DFT results

1. hexagonal NaZnP in P6_3/mmc, neutral Vac_Na, 24-atom cell: r2SCAN average outward relaxation of the first-neighbor shell around the defect -0.023 Å, largest atomic shift in the host crystal 0.094 Å
2. tetragonal Ba2SrNBi in P4/mmm, neutral Sr_Ba, 30-atom cell: r2SCAN average outward relaxation of the first-neighbor shell around the defect -0.083 Å, largest atomic shift in the host crystal 0.083 Å
3. trigonal Fr2RuF6 in P-3m1, neutral Vac_Fr, 27-atom cell: r2SCAN average outward relaxation of the first-neighbor shell around the defect 0.048 Å, largest atomic shift in the host crystal 0.150 Å
4. trigonal Sc3Ir2Co in P-3m1, neutral Vac_Ir (site 2 of 3), 36-atom cell: r2SCAN average outward relaxation of the first-neighbor shell around the defect -0.037 Å, largest atomic shift in the host crystal 0.040 Å
5. TiCrCo2 in P4/mmm, neutral Co-on-Cr antisite, 32-atom cell: r2SCAN (remark: doubtful) average outward relaxation of the first-neighbor shell around the defect 0.000 Å, largest atomic shift in the host crystal 0.033 Å
6. orthorhombic MoRu4Co3 in Cmm2, neutral Vac_Co (site 2 of 2), 32-atom cell: PBEsol average outward relaxation of the first-neighbor shell around the defect 0.002 Å, largest atomic shift in the host crystal 0.059 Å
7. trigonal ordered Zr0.5Ti0.5N in P-3m1, neutral Zr_Ti (site 2 of 2), 48-atom cell: r2SCAN average outward relaxation of the first-neighbor shell around the defect 0.061 Å, largest atomic shift in the host crystal 0.062 Å
8. CsKO2 in C2/c, neutral K vacancy, 32-atom cell: r2SCAN (remark: doubtful: the cell's symmetry or starting geometry may have kept it from a lower structure) average outward relaxation of the first-neighbor shell around the defect 0.199 Å, largest atomic shift in the host crystal 0.378 Å
9. orthorhombic HMnOCl in Cmc2_1, neutral Vac_O, 32-atom cell: r2SCAN average outward relaxation of the first-neighbor shell around the defect -1.085 Å, largest atomic shift in the host crystal 1.085 Å
10. monoclinic PdNi3N in Cm, neutral Vac_Ni (site 2 of 4), 30-atom cell: r2SCAN average outward relaxation of the first-neighbor shell around the defect 0.121 Å, largest atomic shift in the host crystal 0.162 Å
11. cubic francium astatide in Pm-3m, neutral Vac_Fr, 32-atom cell: r2SCAN average outward relaxation of the first-neighbor shell around the defect 0.102 Å, largest atomic shift in the host crystal 0.187 Å
12. orthorhombic TiNbW2N4 in Pmm2, neutral Vac_W (site 2 of 2), 32-atom cell: r2SCAN average outward relaxation of the first-neighbor shell around the defect 0.087 Å, largest atomic shift in the host crystal 0.110 Å
13. cubic BaYB12 in Fm-3m, neutral Vac_Y, 56-atom cell: r2SCAN average outward relaxation of the first-neighbor shell around the defect 0.005 Å, largest atomic shift in the host crystal 0.013 Å
14. monoclinic ordered Cd0.8Zn0.2Se0.2Te0.8 in Cm, neutral Vac_Te (site 2 of 4), 30-atom cell: r2SCAN average outward relaxation of the first-neighbor shell around the defect -0.400 Å, largest atomic shift in the host crystal 0.825 Å
15. rhombohedral Ca2HgI4 in R-3m, neutral Ca_I (site 1 of 2), 28-atom cell: r2SCAN+rVV10 average outward relaxation of the first-neighbor shell around the defect -0.121 Å, largest atomic shift in the host crystal 0.579 Å
16. Zn2STe in R3m, neutral S-on-Te antisite, 28-atom cell: r2SCAN average outward relaxation of the first-neighbor shell around the defect -0.218 Å, largest atomic shift in the host crystal 0.226 Å